Computed values

amorphous form of InGaZnO4, O atom (bonded to 1 In, 1 Ga and 2 Zn; to 1 In, 1 Ga and 1 Zn without the defect; 2.62 Å from the defect) at interstitial H (charge -1; as H on metal; nearest metals Ga at 1.5 Å, Zn at 2.3 Å, Ga at 2.5 Å, Ga at 2.9 Å and Zn at 3.0 Å) by LAK on r2SCAN geometries (remark: such values missed their lab check; a learned potential made the glass; the structure isn't a minimum in HSE06; usually not the lowest form at this charge) => ¹⁷O quadrupole coupling constant (C_Q) 1.74 MHz